Pt-Ni-Cu compound Pt2NiCu3, (001)-oriented film, about 11 Å thick (on the ordered crystal's own axes), with Ru for the outermost Cu / HSE06 hybrid DFT / net magnetic moment μ 0.67 μB per atom
Ni-Al compound Ni5Al (space group P-62m), (10-10) face, 7.4 Å film / HSE06 hybrid DFT / net magnetic moment μ 0.57 μB per atom